Computed values

| Formula | Functional | Remark | ΔE_rxn (species adsorbed separately) [eV] |
|---|---|---|---|
| surface reaction BHF2_ads → BHF_ads + F_ads on single-crystal Mo(111) | rev-vdW-DF2 | not checked against measurements | -0.31 |
| breakdown of Al(CH3)2 already adsorbed on ruthenium (10-11) into Al(CH3)* and CH3* | r²SCAN+rVV10//rev-vdW-DF2 | this method puts whole depositions too far uphill | -1.00 |